Simulation summary

monoclinic IGZO [P2/m], Al_Ga–Va_Zn, net charge -2, row-wise ordering of Ga and Zn atoms by r²SCAN → average Bader charge of 2 Ga atoms 4.2 Å from the defect center 1.92 e
α-cristobalite SiO2(101) surface with 4.9 Si-CH3 groups per nm², N atom (in F2N; bonded to 2 F, and to C of the surface) of reacted NF3 (split into CH3F2N (with CH3 from the slab, with no bond to the surface) and F (on Si)), surface concentration Γ = 0.61 nm⁻² by r²SCAN on r²SCAN+rVV10 geometries (remark: other products may be lower) → Bader charge on N in the ground state 0.18 e
c-silicon, Se_Si–H_i, charge state +1, C_3v symmetry by HSE06 at r²SCAN's lattice → d(H–Si) at the defect (64-atom host supercell, 1 k-point) 1.526 angstrom